Compound	Symmetry	System	Method	Remark	Result
CaNiCuSi2	I-4m2, tetragonal	-	PBEsol+DMFT	-	max. long-lived d moment (PM state) 0.064 μB; largest unscreened (instantaneous) d-shell local moment 0.961 μB; quasi-particle mass in units of the bare band mass 1.107
Ti4AsSiN2	P-6m2, hexagonal	-	PBEsol+DMFT	-	max. long-lived d moment (PM state) 0.100 μB; largest unscreened (instantaneous) d-shell local moment 1.556 μB; quasi-particle mass in units of the bare band mass 1.167
Mn2FeIn	F-43m, cubic	-	PBEsol+DMFT	not the ground state	max. long-lived d moment (PM state) 3.216 μB; largest unscreened (instantaneous) d-shell local moment 3.456 μB
Heusler MnCo2Ge	-	P = 2.5 GPa	PBEsol+DMFT	-	max. long-lived d moment (PM state) 3.378 μB; largest unscreened (instantaneous) d-shell local moment 3.562 μB
HfZr2NbN4	Pmm2	-	PBEsol+DMFT	-	max. long-lived d moment (PM state) 0.091 μB; largest unscreened (instantaneous) d-shell local moment 1.591 μB; quasi-particle mass in units of the bare band mass 1.030
TlCoCl3 (thallium cobalt trichloride)	P6_3/mmc, hexagonal	biaxially strained by -2.4% in the (10-10) plane, cell otherwise fixed	PBEsol+DMFT	-	max. long-lived d moment (PM state) 2.827 μB; largest unscreened (instantaneous) d-shell local moment 2.860 μB
Ca2MoCuN2	Pmmm, orthorhombic	-	PBEsol+DMFT	-	max. long-lived d moment (PM state) 2.092 μB; largest unscreened (instantaneous) d-shell local moment 2.611 μB
Rh2PtAl3	P4/mmm, tetragonal	-	PBEsol+DMFT	-	max. long-lived d moment (PM state) 0.073 μB; largest unscreened (instantaneous) d-shell local moment 1.113 μB; quasi-particle mass in units of the bare band mass 1.076
ZrTiVS6	Cm	-	PBEsol+DMFT	-	max. long-lived d moment (PM state) 0.977 μB; largest unscreened (instantaneous) d-shell local moment 1.883 μB; quasi-particle mass in units of the bare band mass 1.936
Mg3TiAg4	P4/mmm, tetragonal	-	PBEsol+DMFT	-	max. long-lived d moment (PM state) 0.706 μB; largest unscreened (instantaneous) d-shell local moment 1.876 μB; quasi-particle mass in units of the bare band mass 1.383
VMnIrNi	Pmmm, orthorhombic	+2% [100] uniaxial strain	PBEsol+DMFT	-	max. long-lived d moment (PM state) 2.329 μB; largest unscreened (instantaneous) d-shell local moment 2.920 μB
T′-La2CuO4	I4/mmm	-1% biaxial strain in the (001) plane	PBEsol+DMFT	-	max. long-lived d moment (PM state) 0.166 μB; largest unscreened (instantaneous) d-shell local moment 0.744 μB; quasi-particle mass in units of the bare band mass 1.546
Ti3S4Se2	Cm	-	PBEsol+DMFT	-	max. long-lived d moment (PM state) 0.053 μB; largest unscreened (instantaneous) d-shell local moment 1.457 μB; quasi-particle mass in units of the bare band mass 1.081
NbAgCo3Ni	R3m, rhombohedral	-	PBEsol+DMFT	-	max. long-lived d moment (PM state) 0.443 μB; largest unscreened (instantaneous) d-shell local moment 1.760 μB; quasi-particle mass in units of the bare band mass 1.704
Ti2MoAl	Fm-3m, cubic	-	PBEsol+DMFT	-	max. long-lived d moment (PM state) 0.123 μB; largest unscreened (instantaneous) d-shell local moment 1.665 μB; quasi-particle mass in units of the bare band mass 1.148
Fe3NiCo2	Cmmm	-	PBEsol+DMFT	-	max. long-lived d moment (PM state) 2.232 μB; largest unscreened (instantaneous) d-shell local moment 2.574 μB
CoCN2 (cobalt carbodiimide)	P6_3/mmc, hexagonal	-	PBEsol+DMFT	-	max. long-lived d moment (PM state) 0.419 μB; largest unscreened (instantaneous) d-shell local moment 1.371 μB; quasi-particle mass in units of the bare band mass 1.810
InCrO2	R-3m, rhombohedral	-	PBEsol+DMFT	-	max. long-lived d moment (PM state) 2.924 μB; largest unscreened (instantaneous) d-shell local moment 3.066 μB
ZrTiNi2Ge4	P4mm, tetragonal	-	PBEsol+DMFT	-	max. long-lived d moment (PM state) 0.154 μB; largest unscreened (instantaneous) d-shell local moment 1.625 μB; quasi-particle mass in units of the bare band mass 1.228
Hf2Co	I4/mcm, tetragonal	-	PBEsol+DMFT	-	max. long-lived d moment (PM state) 0.145 μB; largest unscreened (instantaneous) d-shell local moment 1.433 μB; quasi-particle mass in units of the bare band mass 1.120
Sr2NbO4	I4/mmm, tetragonal	+2% [110] uniaxial strain, lateral dimensions fixed	PBEsol+DMFT	-	max. long-lived d moment (PM state) 0.385 μB; largest unscreened (instantaneous) d-shell local moment 1.494 μB; quasi-particle mass in units of the bare band mass 1.400
WCo5	P-62m	on the lattice of CuCo5	PBEsol+DMFT	-	max. long-lived d moment (PM state) 0.343 μB; largest unscreened (instantaneous) d-shell local moment 1.499 μB; quasi-particle mass in units of the bare band mass 1.599
NiSiGe	Pmn2_1, orthorhombic	same cell size and shape as PtSiGe	PBEsol+DMFT	-	max. long-lived d moment (PM state) 0.051 μB; largest unscreened (instantaneous) d-shell local moment 1.005 μB; quasi-particle mass in units of the bare band mass 1.106
W5TiAl2	P-4m2	-	PBEsol+DMFT	-	max. long-lived d moment (PM state) 0.101 μB; largest unscreened (instantaneous) d-shell local moment 1.598 μB; quasi-particle mass in units of the bare band mass 1.035
Ta2WRu	Fm-3m, cubic	-	PBEsol+DMFT	-	max. long-lived d moment (PM state) 0.066 μB; largest unscreened (instantaneous) d-shell local moment 1.505 μB; quasi-particle mass in units of the bare band mass 1.035
Ni2Bi	Fd-3m, cubic	-	PBEsol+DMFT	-	max. long-lived d moment (PM state) 0.227 μB; largest unscreened (instantaneous) d-shell local moment 1.003 μB; quasi-particle mass in units of the bare band mass 2.013
CrMoAu10	C2/m	-	PBEsol+DMFT	-	max. long-lived d moment (PM state) 4.478 μB; largest unscreened (instantaneous) d-shell local moment 4.540 μB
PdHgS2	P3m1	on the lattice of PtHgS2	PBEsol+DMFT	-	max. long-lived d moment (PM state) 0.034 μB; largest unscreened (instantaneous) d-shell local moment 1.023 μB
PrMnSi	P4/nmm, tetragonal	same cell size and shape as PrRhSi	PBEsol+DMFT	-	max. long-lived d moment (PM state) 1.651 μB; largest unscreened (instantaneous) d-shell local moment 2.479 μB; quasi-particle mass in units of the bare band mass 2.725
CrFe4Co	F-43m, cubic	-	PBEsol+DMFT	-	max. long-lived d moment (PM state) 3.397 μB; largest unscreened (instantaneous) d-shell local moment 3.720 μB
MnCu4In	F-43m	+3% uniaxial strain along [110], other dimensions held	PBEsol+DMFT	-	max. long-lived d moment (PM state) 3.769 μB; largest unscreened (instantaneous) d-shell local moment 3.861 μB
LiNi2Sb	Fm-3m, cubic	-	PBEsol+DMFT	-	max. long-lived d moment (PM state) 0.083 μB; largest unscreened (instantaneous) d-shell local moment 0.919 μB; quasi-particle mass in units of the bare band mass 1.355